Computed values

r2SCAN on r2SCAN+rVV10 geometries run on a-SiO2, one HF molecule, most stable location in one simulation box, center-to-nearest-atom distance in undisturbed glass: 2.57 Å, shortest contact: H···O 1.66 Å (remark: not checked against measurements; a learned potential made the glass) finished: solution energy E_sol (gas-phase reference, negative = bound) = -0.38 eV